Computed values

gas-phase ligand exchange between GeCl4 and SiF4 to form GeCl3F and SiClF3 by ωB97M-V//ωB97X-D3(BJ) → Eckart transmission coefficient for the highest-energy transition state at 100 °C 1, Eckart transmission coefficient for the highest-energy transition state at 200 °C 1, Eckart transmission coefficient for the highest-energy transition state at 300 °C 1, Eckart transmission coefficient for the highest-energy transition state at 400 °C 1
gas-phase abstraction Ru(acac)2(CO)2 + CH3 → Ru(CH3C(O)CHC(CH2)O)(acac)(CO)2 + CH4, acac: acetylacetonate by ωB97M-V//ωB97X-D3(BJ) → Eckart transmission coefficient for the highest-energy transition state at 100 °C 8.1, Eckart transmission coefficient for the highest-energy transition state at 200 °C 3.4, Eckart transmission coefficient for the highest-energy transition state at 300 °C 2.3, Eckart transmission coefficient for the highest-energy transition state at 400 °C 1.8
gas-phase ligand exchange between SnH2Cl2 and BH3 to form SnH3Cl and BH2Cl by ωB97M-V//ωB97X-D3(BJ) → Eckart transmission coefficient for the highest-energy transition state at 100 °C 1, Eckart transmission coefficient for the highest-energy transition state at 200 °C 1, Eckart transmission coefficient for the highest-energy transition state at 300 °C 1, Eckart transmission coefficient for the highest-energy transition state at 400 °C 1
protonolysis reaction RuOF4(g) + H2O2(g) → RuO(OOH)F3(g) + HF(g) by ωB97M-V//ωB97X-D3(BJ) → Eckart transmission coefficient for the highest-energy transition state at 100 °C 1.3, Eckart transmission coefficient for the highest-energy transition state at 200 °C 1.2, Eckart transmission coefficient for the highest-energy transition state at 300 °C 1.1, Eckart transmission coefficient for the highest-energy transition state at 400 °C 1.1